DFT results

At the r²SCANh level, rhombohedral CuTeAsSe in R3m shows a calculated band gap of 0.88 eV.
According to DFT-LDA, hexagonal Li3N in P6/mmm (-2.4% (0001) biaxial strain) has a calculated band gap of 1.06 eV. As measured, unstrained Li3N (P6/mmm) has a band gap of 2.2 eV (300 K).
At the vdW-DF3-opt2 level, trigonal In4Al2N5P in P3m1 shows a volume of 15.2 Å³/atom.
At the PET-OMat-S (machine-learned potential) level, Sn4SbAs2 in Ama2 shows a transverse speed of sound in a polycrystal of 0.986 km/s and an elastic Debye temperature of 105.1 K.